compound & symmetry & system & theory & remark & result \\
\hline
monoclinic HfO2 & P21/c & Al on Hf's site next to Al on Hf's site, net spin 1 μB at charge -1 and 0 μB at charge -2, in a metastable form at charge -1 & DD-r²SCAN & one charge is never the lowest (negative U); from an extrapolated curve; such values missed their lab check & lattice relaxation energy in charge state -1, starting from the relaxed structure of charge state -2 1.21 eV; HR factor, q = -1, starting at the q = -2 geometry 33 \\
low-quartz SiO$_2$(10$\bar{1}$0) with 7.6 vicinal silanols per nm² & - & reaction O-H* + InMe3 → O-InMe2* + CH4 (first ligand exchange), slab model with a 1.31 nm² lateral cell & r²SCAN+rVV10 & not checked against measurements & precursor-state adsorption energy before reaction (negative = bound) -0.80 eV; reaction energy ΔE, separated reactants → separated products -2.16 eV; energy of reaction from isolated reactants to adsorbed products, before any product desorbs -2.35 eV; E$_{des}$ of the gaseous product 0.19 eV \\